Calculated properties

crystal  space group  functional  result
monoclinic Na1 O2 Pu1  C2/c, #15  r2SCAN+U  average Bader volume per Na atom 8.7 Å^3; average Bader volume per Pu atom 18.7 Å^3; average Bader volume per O atom 16.5 Å^3
tetragonal Br5 Rb2 S1 Ta1  I4mm, #107  r2SCAN+rVV10 shifted to the HSE06 gap  static index of refraction (electronic only) 2.03; electronic contribution to the dielectric constant 4.11; refractive index at 589 nm 2.13; Δn(λ → ∞) 0.082; birefringence at 589 nm 0.095; direct absorption onset at α = 1 μm⁻¹ 3.22 eV